Simulation summary

compound	system	theory	remark	reaction energy per added molecule from 0 to 0.8 per nm² [eV]
amorphous HfO2 with 6.7 OH per nm²	inhibitor layer of butylsilane (bound by SiH3(nBu) + H* → SiC4H11* + H2), 1.19 nm² cell	optB88-vdW//r2SCAN+rVV10	r2SCAN+rVV10 missed its lab check on layers' densities and losses; one patch of a glass that a learned potential made; this layer may not form	-1.68